DFT results

Crystal  Symmetry  System  Functional  Remark  DOS near EF (about ±0.4 eV) [states/eV per atom]
TaMo3Se8  Pm  As on the Se site (site 7 of 8), 6.25% As doping  HSE06+D3(BJ)  doubtful: the average over energy may be far from the value at the Fermi level itself, and can even change the other way  0.225